Calculated properties

Si-I, Cr–Zn defect pair (Cr_i–Zn_Si), charge -1, spin 5/2, about C3v symmetry, nucleus: Si with 4 Si at 2.36 to 2.41 Å and 1 Cr at 2.77 Å, 2.77 Å from the atom with the most spin, mean of 3 alike by DD-PBE0 on HSE06 geometries (remark: the isotropic part lacks core polarization) => isotropic ²⁹Si hyperfine coupling a 2.63 MHz, axial ²⁹Si hyperfine coupling b (A∥ = a + 2b) -1.34 MHz
(11-20) face of 4H-SiC, initially bare, after uptake of 7.5 O per square nanometre, reaction H2O(g) → O(surface) + H2(g), 1.07 nm² cell by r2SCAN+rVV10 (remark: this method missed its lab check on metals; a rebuilt layer, which a real surface needn't reach) => mean reaction energy (from zero up to this coverage) -1.94 eV
aminated monoclinic HfO2 (001) carrying 3.8 μ-NH2 per nm² plus 3.8 μ-OH per nm², recoil ejection of O from the surface, kick along the outward normal to the O atom, which has 2 O-Hf bonds to the surface and lies 1.25 Å below the highest atom, 1.06 nm² cell at 0 K by r2SCAN molecular dynamics (remark: not checked against measurements; from the kinematics of one elastic head-on hit from behind, so not a sputtering threshold) => minimum He ion energy to give the threshold recoil 16.9 eV, minimum Ne ion energy to give the threshold recoil 11.0 eV, minimum Ar ion energy to give the threshold recoil 13.2 eV, minimum Kr ion energy to give the threshold recoil 20.1 eV, minimum Xe ion energy to give the threshold recoil 27.9 eV, minimum electron energy to give the threshold recoil 73.6 keV
H interstitial in amorphous In-Hf-Zn-O (In:Hf:Zn = 3:1:2), mean over 3 sites with 1 In + 1 Zn around the site by hybrid DFT (HSE06) (remark: a learned potential made the glass; not checked against measurements; in r2SCAN it would probably ionise first at some sites) => lowest single-hop barrier (charge -1, H moves among the metals) 1.11 eV, lowest single-hop barrier (charge -1, from H on metal to a hydroxyl) 0.81 eV
amorphous In-Ga oxide (In:Ga = 1:1), O atom (bonded to 1 In and 2 Ga; 3.16 Å from the defect) at an O vacancy holding one H (charge -1; as H on metal; the missing O was bonded to 3 In and 1 Ga; nearest metals In at 1.6 Å, Ga at 1.7 Å, In at 2.4 Å, In at 2.4 Å and Ga at 3.6 Å) by HSE06 on r2SCAN geometries (remark: such values missed their lab check; a learned potential made the glass; metals trap two of the electrons, and in HSE06 such forms are almost never as stable as charge +1) => quadrupole coupling C_Q of ¹⁷O 6.12 MHz
near-interface H interstitial in GeO2/Ge(110), 0.9 Å into the amorphous GeO2 from interface 2, bonded to 1 O at charge +1, bonded to 1 O at charge -1 by TASK (remark: one site in one model; a metastable level in HSE06; includes a wider rearrangement of the stack; the H stays a proton, with its electrons on the stack's own atoms; the same calculation in HSE06 missed its lab check) => transition level above valence band of Ge (0/-1) 0.09 eV
magnesium- and tungsten-codoped wurtzite AlN, with 37.5% and 12.5% of cation sites occupied, respectively, stress-free, one quasi-random Al24Mg18W6N48 cell, uniform polarization reversal through the layered hexagonal structure by HSE06 on r2SCAN+rVV10 geometries (remark: an electronic state is unsure; a structure wasn't relaxed in its final electronic state; a structure has almost no gap, so the k-mesh may be too coarse) => calculated band gap (at the transition state) 0.31 eV
bare (10-10) surface of AlN, ordered monolayer of the carboxylic acid C7H6O2 (R-COOH → RCOO* + H*, R = phenyl, H* on a surface anion) by BEEF-vdW on rev-vdW-DF2 geometries (remark: this kind of calculation missed its lab check) => packing density with the lowest energy per molecule (out of 2.59, 3.24 and 4.32) 3.24 molecules/nm²
single-layer SiTe with the SnS-type structure, uniform polarization reversal at fixed lattice, at the transition state by r2SCAN+rVV10 (remark: not checked against measurements) => shortest Si-Te distance (Si with 5 neighbors) 2.61 Å, longest Si-Te distance (Si with 5 neighbors) 3.17 Å
amorphous InGaZnO4 of low density (4.75 g/cm³), O atom (of those within 4 Å) whose 1s level changes most at an O vacancy holding one H (charge +1) by HSE06 ΔSCF on r2SCAN geometries (remark: not checked against measurements; a learned potential made the glass; without the cell's charged background, about 0.2 eV higher per unit of positive charge; some sites include a lasting rearrangement of the glass) => core-level O 1s binding-energy shift (relative to its element's mean in the defect-free film, mean over 24 sites) 0.29 eV, core-level O 1s binding-energy shift (relative to its element's mean in the defect-free film, lowest of 24 sites) -0.31 eV, core-level O 1s binding-energy shift (relative to its element's mean in the defect-free film, highest of 24 sites) 0.87 eV
zinc-blende SiGe in F-43m, vacancy of Ge next to interstitial O, an ordered alloy, net spin 1 μB at charge -1 and 0 μB at charge -2 by HISS (remark: the same atoms are lower as another defect; such values missed their lab check) => emission width at 0 K (hole capture at charge -2) 0.12 eV
short-circuited Mo(110)/Pca2_1-ZrO2(001)/Mo(110) heterostructure, 8 cation planes thick, bcc Mo strained to fit the film, abrupt single-domain model, polarization counted from cubic fluorite, with 1/2 O removed for each outermost cation at its top interface, polarized away from the top interface, at the interface that the polarization points toward by r2SCAN+rVV10 (remark: not checked against measurements; the film reconstructed here) => distance from the film's outermost cations to the electrode's first plane 2.55 Å, buckling of the electrode's first plane 0.41 Å, Bader charge of the nearer half of the electrode 0.51 e/nm², mean Bader charge of the film's outermost O -1.26 e, greatest height of the film's O beyond its outermost cations 1.26 Å
GaSb in F-43m, in biaxial tension in (100), equal strains in the plane, free along its normal by HSE06 on r2SCAN geometries (remark: not checked against measurements) => ideal biaxial strength (estimated at r2SCAN's peak strain) 7.89 GPa
wurtzite-phase CdSe (P6_3mc) with an In concentration of 2.4×10²⁰ cm⁻³ (1.39% of the Cd sites), periodic array of neutral dopants, at the undoped r2SCAN+rVV10 lattice, no spin-orbit coupling by DFT (r2SCAN) (remark: not checked against measurements) => number of free electrons per dopant 1
As_Ga near the Al2O3/As-terminated In0.5Ga0.5As(001) interface, 5.4 Å into the In0.5Ga0.5As from interface 2, the lower As-terminated (001) face of In0.5Ga0.5As against Al2O3, at a site bonded to 4 As by DFT (r2SCAN) (remark: one site in one model; not converged with the cell's size; the same calculation in HSE06 missed its lab check) => effective correlation energy U (charge -1) -0.44 eV
the reaction MoOCl4* → MoCl4* + O* on Mo(110) precovered with 5.3 CO per nm², 1.12 nm² cell by RPBE//rev-vdW-DF2 (remark: the saddle has no imaginary mode on a rigid slab; the layer rearranges into a higher form than its reference, and a lower one may exist; any barrier to entering the layer is left out; further bonds break past the saddle; the top lies below the separated reactants or products) => energy of the transition state relative to the gas-phase reactant -3.01 eV
gaseous MnCp(C2Me2)(CO), name: (2-butyne)(carbonyl)(cyclopentadienyl)manganese by binary-encounter-Bethe (BEB) theory on Hartree-Fock orbitals with an ωB97M-V threshold (remark: not checked against measurements; a ground state's spin is unsure) => total electron-impact ionization cross section at 50 eV 23.8 Å², total electron-impact ionization cross section at 70 eV 25.6 Å², total electron-impact ionization cross section at 100 eV 25.3 Å², total electron-impact ionization cross section at 200 eV 20.6 Å², total electron-impact ionization cross section at 500 eV 12.4 Å², total electron-impact ionization cross section at 1000 eV 7.62 Å²
aqueous-phase Si–N bond cleavage by H2O in the silicon nitride model cluster SiF3-NHSi(OH)3, 3 further explicit waters, in pure water, associative path by B3LYP-D4/C-PCM (remark: this method missed its lab check; ωB97M-V's Si-N barriers are far below those from measured etch rates) => Gibbs energy rise at 25 °C (between the two points that set ωB97M-V's barrier) 9.1 kJ/mol
clean (110) surface of InP, O atom (bonded to H and C; donating an H bond to O) of intact adsorbed hexafluoroacetylacetone (enol), coverage 0.68 per nm² by PBEsol ΔSCF on r2SCAN+rVV10 geometries (remark: its lab check passed, but had no case like this) => core-level O 1s binding energy (from the vacuum level of the adsorbate-free surface, calibrated to one measured line) 537.15 eV
formation of RhCl(PF3)* and PF3* from RhCl(PF3)2* on rhodium (211) precovered with NH at an areal density of 7.9 × 10¹⁴ cm⁻², 1.78 nm² cell by r2SCAN+rVV10//rev-vdW-DF2 (remark: the same calculation in rev-vdW-DF2 missed its lab check on clean surfaces' barriers; the saddle has no imaginary mode on a rigid slab; the slab's lower magnetic state isn't used; the top lies below the separated reactants or products) => energy of the transition state relative to the gas-phase reactant -3.02 eV
a free-standing (001) film of 6 cation layers cut from polar orthorhombic (Pca21) ZrO2, polar axis c, 1×2 cell, with 2 × (OH⁻ added on the positive face and H⁺ added on the negative face), doped with 2 La for Zr and 1 O vacancy per 53 Å² cell, dopants in the outermost cation layer at the polarization's positive face by r2SCAN+rVV10 (remark: not checked against measurements) => solution energy (taking up hexagonal La2O3 and giving off monoclinic ZrO2) -0.744 eV per La
reaction (CH3)2NNH2* → N(CH3)2* + NH2* on Ir(111) precovered with 2.5 Me-amd per nm², 1.61 nm² cell, Me-amd: N,N'-dimethylacetamidinate by rev-vdW-DF2 (remark: this method missed its lab check on clean surfaces' barriers; any barrier to entering the layer is left out) => energy of the transition state relative to the gas-phase reactant -0.82 eV
hydroxylated α-cristobalite SiO2(101) (4.9 OH/nm², single silanols), etch step (*O)3SiF + HCl(g) + NH3(g) → (*O)2SiClF + *OH + NH3(g) (HCl breaking the Si-O back bond, with NH3 as the proton's relay), 1.63 nm² cell by HSE06-D3(BJ)//r2SCAN+rVV10 with a ωB97M-V cluster correction (remark: r2SCAN+rVV10 missed its lab check on barriers; a higher saddle may lie on the way; the product is barely a minimum; the saddle covers only a later part of the step; the saddle covers only part of the step) => reverse barrier (from the adsorbed products) 0.03 eV
amorphous 10:1:1 indium-gallium-zinc oxide, In atom (neighbours O at 2.11, 2.17, 2.20 and 2.26 Å; H at 1.92 Å; nearest metal In at 3.16 Å; 1.92 Å from the defect) at interstitial H (charge -1; as H on metal; nearest metals In at 1.9 Å, In at 2.0 Å, Zn at 2.5 Å, In at 3.0 Å and In at 3.6 Å) by DFT (r2SCAN) (remark: such values missed their lab check, which had only other elements; a learned potential made the glass; usually not the lowest form at this charge) => quadrupole coupling C_Q of ¹¹⁵In 204 MHz, field-gradient asymmetry η 0.08